{"formula": "monoclinic ZrO2", "sg": "P21/c", "case": "Ni on Zr's site, charge +1, spin 1/2, about C1 symmetry, nucleus: Zr with 7 O at 2.03 to 2.47 Å, 2.47 Å from the atom with the most spin", "xc": "HSE", "remark": "hardly checked against measurements for such a metal; a lower, rearranged state exists; the isotropic part lacks core polarization", "axial ⁹¹Zr hyperfine coupling b (A∥ = a + 2b) [MHz]": 0.35}
{"formula": "ZrHfO4", "sg": "No. 7", "case": "Ga_Hf-W_Hf, polar orthorhombic phase, Hf and Zr in alternate (001) planes, charge -2, spin 3/2, about C1 symmetry, nucleus: Zr with 7 O at 2.04 to 2.25 Å, 3.43 Å from the atom with the most spin", "xc": "r2SCAN on HSE06 geometries", "remark": "hardly checked against measurements for such a metal; the isotropic part lacks core polarization; in a test radical the isotropic part was over 25% off the all-electron value", "axial ⁹¹Zr hyperfine coupling b (A∥ = a + 2b) [MHz]": 0.28}